First-principles data

Crystal  Space group  System  experiment  Method  Remark  Energy of formation [eV/atom]
triclinic AsMnS₃Se  P1̄, No. 2  -  -  MACE-MPA-0 (machine-learned potential)  doubtful: it includes the strain energy of another functional's geometry  -0.27
Ge2Mg2SeS2Te  Cm  -  -  DFT (PBEsol)  -  -0.70
Hf5TiCuTe2  Amm2  -  -  PET-OMAD-S (machine-learned potential)  -  -0.41
trigonal F₂HfO₆P₂  P3̄m1, No. 164  freestanding sheet, 1 ML  -  rVV10  -  -2.78
rhombohedral AgGaIn₂Sc₄  R3̄m, No. 166  -  -  optPBE-vdW  doubtful: it includes the strain energy of another functional's geometry  -0.42
orthorhombic As₄Ni₂Sr₂TaTi  C222, No. 21  -  -  SCAN+rVV10  -  -0.83
Ni8P  I4/mmm  -  -  DFT (PBEsol)  -  -0.16
TiTaGe  P-62m  -  -  DFT (PBEsol)  -  -0.53
monoclinic Al₂As₂GaIn₃P₄  Cm, No. 8  -  -  DFT (r2SCAN)  -  -0.49
monoclinic AsF₆K  C2/m, No. 12  -  -  PET-MAD-S 1.6 (machine-learned potential)  -  -2.64
Zr2S3Se  Pmn21  sheet, 1 layer  -  DFT (r2SCAN)  doubtful: it includes the strain energy of another functional's geometry  -1.74
trigonal Ba₄O₁₅SrTa₄  P3̄m1, No. 164  -  -  SevenNet-l3i5 (machine-learned potential)  -  -3.02
rhombohedral Ca₃GeN₃  R3̄, No. 148  -  -  DFT (PBEsol)  -  -0.95
trigonal CrSe₄Ta₂Te₂  P3m1, No. 156  -  -  DFT (LDA)  not the ground state; doubtful: it includes the strain energy of another functional's geometry  -0.52
rhombohedral BiBr₃  R3̄, No. 148  -  BiBr3 (P21/c): formation enthalpy = -276 kJ/mol (298 K)  r²SCAN+D3(BJ)  -  -1.03
monoclinic HgPb₂SnTe₄  P2/m, No. 10  -  -  DFT (LDA)  doubtful: it includes the strain energy of another functional's geometry  -0.23
Ba3Zn2Sn4  C2/m  -  -  hybrid DFT (HSE06)  -  -0.62
rhombohedral Al₄Co₂Ir  R3̄m, No. 166  -  -  r²SCAN+rVV10  -  -0.54
monoclinic Cd₃MgSSe₃  Pm, No. 6  -  -  SCAN  doubtful: it includes the strain energy of another functional's geometry  -0.90
trigonal AlCNSi  P3m1, No. 156  -  -  WC  doubtful: it includes the strain energy of another functional's geometry  -0.83
tetragonal CaGa₄V₂  I4/mmm, No. 139  -  -  PET-OMAD-S (machine-learned potential)  -  -0.36
orthorhombic N₃Si₂Ti₅  Immm, No. 71  -  -  BEEF-vdW  -  -1.05
tetragonal HfNbSnTi  P4mm, No. 99  -  -  DFT (r2SCAN)  -  -0.28
monoclinic HfS₂Se₂Ta  C2/m, No. 12  -  -  PET-MAD-S 1.6 (machine-learned potential)  doubtful: it includes the strain energy of another functional's geometry  -1.33